RbAuC2 in P4/mmm, No. 123; DFT (r2SCAN); net moment: 0.00 μB/atom
Ba5Ge3 in I4/mcm, No. 140; DFT (r2SCAN); net moment: 0.00 μB/atom
Rb2AgTaSe4 in C2, No. 5; DFT (r2SCAN); net moment: 0.00 μB/atom
Na4CuP2 in R-3m; DFT (r2SCAN); net moment: 0.11 μB/atom
perovskite thallium manganese fluoride; hybrid DFT (HSE06); net moment: 0.00 μB/atom
BiOF in I4/m; DFT (PBE); net moment: 0.00 μB/atom
Li4Sn in R-3m, No. 166; DFT (r2SCAN); net moment: 0.05 μB/atom
LiYF4 in Cmcm; DFT (PBE); net moment: 0.00 μB/atom
Na2GeIrO6 in P21/c, No. 14; DFT (r2SCAN); net moment: 0.00 μB/atom
Sc2NiAs in P21/m, No. 11; DFT (r2SCAN); net moment: 0.10 μB/atom
CsNiSn2O6 in C2/m, No. 12; DFT (r2SCAN) (remark: the magnetic order is undecided); net moment: 0.10 μB/atom
NaRhF6 in I-4m2, No. 119; DFT (r2SCAN); net moment: 0.00 μB/atom
Pd3Cu4Be8 in I4/mmm, No. 139; DFT (r2SCAN); net moment: 0.00 μB/atom
Mg2PI in R-3m; r2SCAN+rVV10; net moment: 0.00 μB/atom
LiGdSiO4 in I-4, No. 82; DFT (PBE); net moment: 0.00 μB/atom
ordered Cs2SbI1.5Cl4.5 in P4/nmm, No. 129; HSEsol; net moment: 0.00 μB/atom
yttrium nickel borocarbide in I4/mmm, No. 139; DFT (PBE); net moment: 0.00 μB/atom
LiNi4In in F-43m, No. 216; DFT (PBEsol); net moment: 0.00 μB/atom
Ge3B2O9 in C2, No. 5; DFT (PBE); net moment: 0.00 μB/atom
MnThI6 in R3; r2SCAN+rVV10; net moment: 0.00 μB/atom
La3SbSe3 in C2; HSEsol; net moment: 0.00 μB/atom
Pd5HgSe in P4/mmm; DFT (PBE); net moment: 0.00 μB/atom
CsMnNbSe4 in I-4, No. 82; DFT (r2SCAN); net moment: 0.00 μB/atom
Cs2ZnBrCl3 in P21/m, No. 11; HSEsol; net moment: 0.00 μB/atom